Compound, Symmetry, Theory, Result
MgAg2GeSe4, Pc, r2SCAN+rVV10, formation energy -0.5 eV/atom
Ga4SnSb2Se, I-42m, HSE06+D3, computed least direct gap 0.85 eV; computed band gap with spin-orbit coupling 0.67 eV; density 5.59 g/cm³; energy above competing phases 52 meV/atom